DFT results

compound & space group & theory & remark & energy of mixing from Cs2ThI6 and Cs2ThBr6 in the P-3m1 structure [meV/atom] \\
\hline
Cs₂ThI₄Br₂ & #12 & LC-ωPBE & doubtful: it includes the strain energy of another functional's geometry & -0.691 \\